Computed values

At the CCSD(T)//ωB97X-D3(BJ) level, the gas-phase dissociative electron attachment e⁻ + BCl2(OH2) → BCl(OH2) + Cl⁻ (remark: not checked against measurements; a ligand is only loosely held, with no true bond) shows a thermodynamic energy threshold E$_{thr}$ at 0 K of -0.03 eV.

According to r2SCAN-D4//ωB97X-D3(BJ), the gas-phase ion-pair formation e⁻ + CuCp(OH) → CuCp⁺ + OH⁻ + e⁻ (remark: not checked against measurements; the double hybrid and the other functionals disagree) has a thermodynamic energy threshold E$_{thr}$ at 0 K of 9.15 eV.

At the ωB97M-V//ωB97X-D3(BJ) level, gas-phase dissociative attachment (e + GaH$_{3}$(C$_{2}$H$_{4}$) → C$_{2}$H$_{4}$ + GaH$_{3}$⁻) (remark: not checked against measurements) shows a thermodynamic energy threshold E$_{thr}$ at 0 K of 0.09 eV.

At the B2GP-PLYP-D3(BJ)//ωB97X-D3(BJ) level, dissociative electron ionisation of an isolated P(OH)$_{2}$ molecule into P(OH)⁺, neutral OH and 2 outgoing electrons (remark: not checked against measurements) shows a thermodynamic energy threshold E$_{thr}$ at 0 K of 12.40 eV.

At the PBE0-D3(BJ)//ωB97X-D3(BJ) level, the gas-phase dissociative ionization e⁻ + SH(NEt2) → S(NEt2) + H⁺ + 2 e⁻ (remark: not checked against measurements) shows a thermodynamic energy threshold E$_{thr}$ at 0 K of 16.40 eV.

According to r2SCAN-D4//ωB97X-D3(BJ), the gas-phase ion-pair formation e⁻ + Ir(SiH3)(CO)4 → Ir(SiH3)(CO)3⁻ + CO⁺ + e⁻ (remark: not checked against measurements) has a thermodynamic energy threshold E$_{thr}$ at 0 K of 12.99 eV.

At the ωB97M-V//ωB97X-D3(BJ) level, dissociative electron attachment to gas-phase Mo(CO)2(NH3) producing Mo(CO)(NH3)⁻ and CO (remark: not checked against measurements; a ground state's spin is unsure; spin-contaminated) shows a thermodynamic energy threshold E$_{thr}$ at 0 K of 1.14 eV.

At the B2GP-PLYP-D3(BJ)//ωB97X-D3(BJ) level, the InH$_{2}$⁻ + Cl dissociation channel of electron attachment to an isolated InH$_{2}$Cl molecule (remark: not checked against measurements) shows a thermodynamic energy threshold E$_{thr}$ at 0 K of 2.85 eV.

At the PBE0-D3(BJ)//ωB97X-D3(BJ) level, the gas-phase dissociative ionization e⁻ + HfCl2(NMe2) → HfCl(NMe2)⁺ + Cl + 2 e⁻ (remark: not checked against measurements) shows a thermodynamic energy threshold E$_{thr}$ at 0 K of 11.70 eV.

At the PBE0-D3(BJ)//ωB97X-D3(BJ) level, the electron-induced dipolar dissociation of gaseous HfHCl$_{2}$ into Cl⁻ and HfHCl⁺ (remark: not checked against measurements) shows a thermodynamic energy threshold E$_{thr}$ at 0 K of 9.01 eV.

According to ωB97M-V//ωB97X-D3(BJ), dissociative electron attachment to gas-phase MoCl(CO)5 yielding Cl⁻ and Mo(CO)5 (remark: not checked against measurements) has a thermodynamic energy threshold E$_{thr}$ at 0 K of -0.76 eV.

According to B2GP-PLYP-D3(BJ)//ωB97X-D3(BJ), the gas-phase dissociative ionization e⁻ + GaH(NMe3) → Ga(NMe3) + H⁺ + 2 e⁻ (remark: not checked against measurements) has a thermodynamic energy threshold E$_{thr}$ at 0 K of 16.38 eV.

According to B2GP-PLYP-D3(BJ)//ωB97X-D3(BJ), the dissociation of an isolated TaO$_{2}$ molecule into TaO and O⁻ upon capture of a free electron (remark: not checked against measurements) has a thermodynamic energy threshold E$_{thr}$ at 0 K of 5.48 eV.

According to CCSD(T)//ωB97X-D3(BJ), the reaction ZrCl(OH)$_{2}$(g) + e⁻ → ZrCl(OH)⁺(g) + OH⁻(g) + e⁻ (remark: not checked against measurements) has a thermodynamic energy threshold E$_{thr}$ at 0 K of 10.71 eV.

At the r2SCAN-D4//ωB97X-D3(BJ) level, the gas-phase dissociative electron attachment e⁻ + GaF3(SMe2) → GaF2(SMe2)⁻ (as loosely held pieces) + F (remark: not checked against measurements) shows a thermodynamic energy threshold E$_{thr}$ at 0 K of 3.24 eV.

According to r2SCAN-D4//ωB97X-D3(BJ), the gas-phase reaction e + CHClBr$_{2}$ → CHBr$_{2}$ + Cl⁺ + 2e has a thermodynamic energy threshold E$_{thr}$ at 0 K of 16.05 eV.

According to B2GP-PLYP-D3(BJ)//ωB97X-D3(BJ), the gas-phase reaction e + SeHI → SeI + H⁺ + 2e (remark: not checked against measurements) has a thermodynamic energy threshold E$_{thr}$ at 0 K of 16.42 eV.

According to B2GP-PLYP-D3(BJ)//ωB97X-D3(BJ), the gas-phase dissociative ionization e⁻ + InH2(NMe2) → InH(NMe2)⁺ + H + 2 e⁻ (remark: not checked against measurements) has a thermodynamic energy threshold E$_{thr}$ at 0 K of 9.39 eV.

According to PBE0-D3(BJ)//ωB97X-D3(BJ), the gas-phase dissociative ionization e⁻ + Bi(vinyl)2 → Bi(vinyl)⁺ + C2H3 + 2 e⁻ (remark: not checked against measurements) has a thermodynamic energy threshold E$_{thr}$ at 0 K of 9.66 eV.

According to PBE0-D3(BJ)//ωB97X-D3(BJ), the gas-phase dissociative ionization e⁻ + SnEtCl3 → SnEtCl2⁺ + Cl + 2 e⁻ (remark: not checked against measurements) has a thermodynamic energy threshold E$_{thr}$ at 0 K of 11.34 eV.

At the ωB97M-V//ωB97X-D3(BJ) level, the gas-phase ion-pair formation e⁻ + Co(OMe) → Co⁺ + OCH3⁻ + e⁻ (remark: not checked against measurements; a ground state's spin is unsure; spin-contaminated) shows a thermodynamic energy threshold E$_{thr}$ at 0 K of 8.88 eV.

At the ωB97M-V//ωB97X-D3(BJ) level, the dissociation of an isolated SiH(NCO) molecule into Si(NCO) and H⁻ upon capture of a free electron (remark: not checked against measurements) shows a thermodynamic energy threshold E$_{thr}$ at 0 K of 2.37 eV.

At the r2SCAN-D4//ωB97X-D3(BJ) level, the gas-phase dissociative electron attachment e⁻ + LiMe → Li + CH3⁻ (remark: not checked against measurements) shows a thermodynamic energy threshold E$_{thr}$ at 0 K of 1.90 eV.

At the PBE0-D3(BJ)//ωB97X-D3(BJ) level, the reaction RuH(PF$_{3}$)$_{3}$(g) + e⁻ → RuH(PF$_{3}$)$_{2}$⁺(g) + PF$_{3}$⁻(g) + e⁻ (remark: not checked against measurements) shows a thermodynamic energy threshold E$_{thr}$ at 0 K of 9.09 eV.